Calculated properties

[r2SCAN+rVV10] triclinic BaAg2SnTe3S in P1, no. 1: 4d-projected electron count per Ag site in the occupied bands = 9.9, band center ε_4d − E_VBM of occupied Ag states = -4.27 eV, 5p-projected electron count per Ba site in the occupied bands = 6.0, band center ε_5p − E_VBM of occupied Ba states = -13.90 eV, 5s-projected electron count per Sn site in the occupied bands = 1.3, band center ε_5s − E_VBM of occupied Sn states = -8.70 eV
[r2SCAN meta-GGA] triclinic NaInMo2O8 in P-1, no. 2: 5s-projected electron count per In site in the occupied bands = 0.5, band center ε_5s − E_VBM of occupied In states = -5.15 eV, 5p-projected electron count per In site in the occupied bands = 0.7, band center ε_5p − E_VBM of occupied In states = -3.51 eV, 4d-projected electron count per Mo site in the occupied bands = 3.4, band center ε_4d − E_VBM of occupied Mo states = -3.36 eV
[r2SCAN meta-GGA] monoclinic KLi3O2 in P21/c, no. 14: 3p-projected electron count per K site in the occupied bands = 6.0, band center ε_3p − E_VBM of occupied K states = -13.12 eV, 2p-projected electron count per O site in the occupied bands = 5.5, band center ε_2p − E_VBM of occupied O states = -0.87 eV
[r2SCAN meta-GGA] monoclinic CaMg9Ga3 in C2/m, no. 12: 4s-projected electron count per Ga site in the occupied bands = 1.6, barycentre of the filled part of the Ga 4s band referenced to the Fermi energy = -6.25 eV, 4p-projected electron count per Ga site in the occupied bands = 3.4, barycentre of the filled part of the Ga 4p band referenced to the Fermi energy = -2.77 eV
[r2SCAN+U] FeReF6 in C2/m: 3d-projected electron count per Fe site in the occupied bands = 6.1, band center ε_3d − E_VBM of occupied Fe states = -3.47 eV, 5d-projected electron count per Re site in the occupied bands = 4.3, band center ε_5d − E_VBM of occupied Re states = -3.78 eV, 2p-projected electron count per F site in the occupied bands = 5.6, band center ε_2p − E_VBM of occupied F states = -5.75 eV
[r2SCAN meta-GGA] tetragonal ScZr4TiSi4 in P4/m, no. 83: 3d-projected electron count per Sc site in the occupied bands = 1.8, barycentre of the filled part of the Sc 3d band referenced to the Fermi energy = -1.38 eV, 4d-projected electron count per Zr site in the occupied bands = 3.2, barycentre of the filled part of the Zr 4d band referenced to the Fermi energy = -1.98 eV, 3d-projected electron count per Ti site in the occupied bands = 2.8, barycentre of the filled part of the Ti 3d band referenced to the Fermi energy = -1.19 eV
[r2SCAN meta-GGA] monoclinic BaLaInO4 in P21/c, no. 14: 5p-projected electron count per Ba site in the occupied bands = 5.9, band center ε_5p − E_VBM of occupied Ba states = -10.86 eV, 5d-projected electron count per La site in the occupied bands = 1.2, band center ε_5d − E_VBM of occupied La states = -2.04 eV, 4f-projected electron count per La site in the occupied bands = 0.2, band center ε_4f − E_VBM of occupied La states = -1.23 eV
[r2SCAN+U] tetragonal LuWO4 in I41/a, no. 88: 2p-projected electron count per O site in the occupied bands = 4.9, band center ε_2p − E_VBM of occupied O states = -5.09 eV
[r2SCAN meta-GGA] Na4TlY3O8 in R-3m: 6s-projected electron count per Tl site in the occupied bands = 0.9, band center ε_6s − E_VBM of occupied Tl states = -5.06 eV, 6p-projected electron count per Tl site in the occupied bands = 0.8, band center ε_6p − E_VBM of occupied Tl states = -2.39 eV, 4d-projected electron count per Y site in the occupied bands = 1.2, band center ε_4d − E_VBM of occupied Y states = -1.94 eV
[r2SCAN meta-GGA] Sc6Ni2In in Immm: 5p-projected electron count per In site in the occupied bands = 3.0, barycentre of the filled part of the In 5p band referenced to the Fermi energy = -1.97 eV
[r2SCAN+U] Pu2Te4O11Cl2 in P-1: 6d-projected electron count per Pu site in the occupied bands = 1.4, band center ε_6d − E_VBM of occupied Pu states = -3.31 eV, 5f-projected electron count per Pu site in the occupied bands = 4.7, band center ε_5f − E_VBM of occupied Pu states = -1.30 eV, 5s-projected electron count per Te site in the occupied bands = 1.4, band center ε_5s − E_VBM of occupied Te states = -8.22 eV
[r2SCAN meta-GGA] Mo5CrSi2 in P-4m2: 4d-projected electron count per Mo site in the occupied bands = 5.3, barycentre of the filled part of the Mo 4d band referenced to the Fermi energy = -3.14 eV, 3d-projected electron count per Cr site in the occupied bands = 5.2, barycentre of the filled part of the Cr 3d band referenced to the Fermi energy = -2.34 eV, 3p-projected electron count per Si site in the occupied bands = 2.8, barycentre of the filled part of the Si 3p band referenced to the Fermi energy = -4.40 eV
[r2SCAN meta-GGA] hexagonal Zr3Ni2PtZn3 in P-62m, no. 189: 4d-projected electron count per Zr site in the occupied bands = 3.3, barycentre of the filled part of the Zr 4d band referenced to the Fermi energy = -2.23 eV, 3d-projected electron count per Ni site in the occupied bands = 8.8, barycentre of the filled part of the Ni 3d band referenced to the Fermi energy = -2.26 eV, 5d-projected electron count per Pt site in the occupied bands = 9.2, barycentre of the filled part of the Pt 5d band referenced to the Fermi energy = -3.72 eV
[r2SCAN meta-GGA] orthorhombic MnPd5Cu6 in Immm, no. 71: 3d-projected electron count per Mn site in the occupied bands = 5.4, barycentre of the filled part of the Mn 3d band referenced to the Fermi energy = -3.30 eV, 4d-projected electron count per Pd site in the occupied bands = 9.5, barycentre of the filled part of the Pd 4d band referenced to the Fermi energy = -2.78 eV, 3d-projected electron count per Cu site in the occupied bands = 9.8, barycentre of the filled part of the Cu 3d band referenced to the Fermi energy = -2.39 eV
[r2SCAN meta-GGA] Sc6AuGa5 in Cmmm: 3d-projected electron count per Sc site in the occupied bands = 1.9, barycentre of the filled part of the Sc 3d band referenced to the Fermi energy = -2.08 eV, 5d-projected electron count per Au site in the occupied bands = 9.6, barycentre of the filled part of the Au 5d band referenced to the Fermi energy = -5.21 eV, 4s-projected electron count per Ga site in the occupied bands = 1.3, barycentre of the filled part of the Ga 4s band referenced to the Fermi energy = -6.72 eV
[r2SCAN+U] trigonal BaMnRuO6 in P312, no. 149: 2p-projected electron count per O site in the occupied bands = 4.9, band center ε_2p − E_VBM of occupied O states = -3.28 eV
[r2SCAN+rVV10] monoclinic K2TaBr6 in P21/c, no. 14: 3p-projected electron count per K site in the occupied bands = 6.0, band center ε_3p − E_VBM of occupied K states = -14.26 eV, 5d-projected electron count per Ta site in the occupied bands = 3.5, 4p-projected electron count per Br site in the occupied bands = 5.4, band center ε_4p − E_VBM of occupied Br states = -3.77 eV
[r2SCAN meta-GGA] La6Pt13Al4 in Im-3m: 3p-projected electron count per Al site in the occupied bands = 2.1, barycentre of the filled part of the Al 3p band referenced to the Fermi energy = -3.80 eV
[r2SCAN+rVV10] monoclinic Ca2LaYTe4 in P2/m, no. 10: 5d-projected electron count per La site in the occupied bands = 2.3, 4f-projected electron count per La site in the occupied bands = 0.2, barycentre of the filled part of the La 4f band referenced to the Fermi energy = -2.50 eV, 4d-projected electron count per Y site in the occupied bands = 2.1, 5s-projected electron count per Te site in the occupied bands = 1.7, barycentre of the filled part of the Te 5s band referenced to the Fermi energy = -12.43 eV
[r2SCAN meta-GGA] hexagonal Pb2(BO3)F in P63/m, no. 176: 2p-projected electron count per O site in the occupied bands = 4.9, band center ε_2p − E_VBM of occupied O states = -2.71 eV, 2p-projected electron count per F site in the occupied bands = 5.6, band center ε_2p − E_VBM of occupied F states = -2.85 eV
[r2SCAN+rVV10] Y4SnBi2 in I-42d: 6s-projected electron count per Bi site in the occupied bands = 1.6, barycentre of the filled part of the Bi 6s band referenced to the Fermi energy = -11.39 eV, 6p-projected electron count per Bi site in the occupied bands = 3.8, barycentre of the filled part of the Bi 6p band referenced to the Fermi energy = -2.95 eV
[r2SCAN meta-GGA] orthorhombic Hf2Co2Sn in Cmmm, no. 65: 5p-projected electron count per Sn site in the occupied bands = 3.0, barycentre of the filled part of the Sn 5p band referenced to the Fermi energy = -3.16 eV
[r2SCAN+rVV10] triclinic Ag4HgCl7 in P-1, no. 2: 4d-projected electron count per Ag site in the occupied bands = 9.8, barycentre of the filled part of the Ag 4d band referenced to the Fermi energy = -2.42 eV, 5d-projected electron count per Hg site in the occupied bands = 9.9, barycentre of the filled part of the Hg 5d band referenced to the Fermi energy = -6.16 eV, 3p-projected electron count per Cl site in the occupied bands = 5.5, barycentre of the filled part of the Cl 3p band referenced to the Fermi energy = -2.95 eV
[r2SCAN meta-GGA] SnV4O12 in C2: 5s-projected electron count per Sn site in the occupied bands = 0.5, band center ε_5s − E_VBM of occupied Sn states = -6.46 eV, 5p-projected electron count per Sn site in the occupied bands = 0.8, band center ε_5p − E_VBM of occupied Sn states = -4.16 eV, 3d-projected electron count per V site in the occupied bands = 2.9, band center ε_3d − E_VBM of occupied V states = -3.11 eV
[r2SCAN meta-GGA] tetragonal Ta4Ir in I4/m, no. 87: 5d-projected electron count per Ta site in the occupied bands = 4.0, barycentre of the filled part of the Ta 5d band referenced to the Fermi energy = -2.36 eV, 5d-projected electron count per Ir site in the occupied bands = 7.8, barycentre of the filled part of the Ir 5d band referenced to the Fermi energy = -3.76 eV
[r2SCAN+rVV10] monoclinic C10H6Cd2Cl4CuN4O4 in C2/c, no. 15: 3d-projected electron count per Cu site in the occupied bands = 9.2, band center ε_3d − E_VBM of occupied Cu states = -2.43 eV, 4d-projected electron count per Cd site in the occupied bands = 10, band center ε_4d − E_VBM of occupied Cd states = -7.14 eV, 2p-projected electron count per C site in the occupied bands = 2.2, band center ε_2p − E_VBM of occupied C states = -5.98 eV
[r2SCAN+rVV10] hexagonal Ba4RuCuZn2 in P-6m2, no. 187: 5p-projected electron count per Ba site in the occupied bands = 6.0, barycentre of the filled part of the Ba 5p band referenced to the Fermi energy = -14.06 eV, 4d-projected electron count per Ru site in the occupied bands = 8.2, barycentre of the filled part of the Ru 4d band referenced to the Fermi energy = -1.16 eV, 3d-projected electron count per Cu site in the occupied bands = 9.9, barycentre of the filled part of the Cu 3d band referenced to the Fermi energy = -3.02 eV
[r2SCAN+rVV10] BiS2 in P21: 6s-projected electron count per Bi site in the occupied bands = 1.9, band center ε_6s − E_VBM of occupied Bi states = -10.15 eV, 6p-projected electron count per Bi site in the occupied bands = 2.2, 3p-projected electron count per S site in the occupied bands = 4.5, band center ε_3p − E_VBM of occupied S states = -2.69 eV
[r2SCAN meta-GGA] tetragonal La2Cu4AuGa3 in P-4m2, no. 115: 5d-projected electron count per Au site in the occupied bands = 9.6, barycentre of the filled part of the Au 5d band referenced to the Fermi energy = -5.03 eV, 4s-projected electron count per Ga site in the occupied bands = 1.3, barycentre of the filled part of the Ga 4s band referenced to the Fermi energy = -6.36 eV, 4p-projected electron count per Ga site in the occupied bands = 2.5, barycentre of the filled part of the Ga 4p band referenced to the Fermi energy = -2.34 eV
[r2SCAN meta-GGA] orthorhombic Hf2VFeAl2 in Amm2, no. 38: 5d-projected electron count per Hf site in the occupied bands = 3.1, barycentre of the filled part of the Hf 5d band referenced to the Fermi energy = -1.81 eV, 3d-projected electron count per V site in the occupied bands = 3.9, barycentre of the filled part of the V 3d band referenced to the Fermi energy = -1.59 eV, 3d-projected electron count per Fe site in the occupied bands = 6.7, barycentre of the filled part of the Fe 3d band referenced to the Fermi energy = -2.50 eV
[r2SCAN+U] monoclinic Rb2CuCoCl6 in C2/m, no. 12: 3p-projected electron count per Cl site in the occupied bands = 5.6, band center ε_3p − E_VBM of occupied Cl states = -2.14 eV
[r2SCAN meta-GGA] tetragonal LaCu2Sn2 in I4/mmm, no. 139: 5d-projected electron count per La site in the occupied bands = 2.2, barycentre of the filled part of the La 5d band referenced to the Fermi energy = -2.25 eV, 4f-projected electron count per La site in the occupied bands = 0.2, barycentre of the filled part of the La 4f band referenced to the Fermi energy = -1.60 eV, 3d-projected electron count per Cu site in the occupied bands = 9.7, barycentre of the filled part of the Cu 3d band referenced to the Fermi energy = -3.30 eV